Simulation summary

compound  case  theory  remark  ¹⁷O quadrupole coupling constant (C_Q) [MHz]  electric-field-gradient (EFG) asymmetry η
low-density amorphous InGaZnO4 (4.75 g/cm³)  O atom (bonded to 1 In, 1 Ga and 1 Zn; 3.97 Å from the defect) at an O vacancy holding two H (charge 0; as two H on metals; the missing O was bonded to 1 Ga and 2 Zn; nearest metals Ga at 1.8 Å, Zn at 2.0 Å, Zn at 2.8 Å, In at 2.9 Å and Ga at 3.7 Å)  DFT-r2SCAN  such values missed their lab check; a learned potential made the glass  3.53  0.86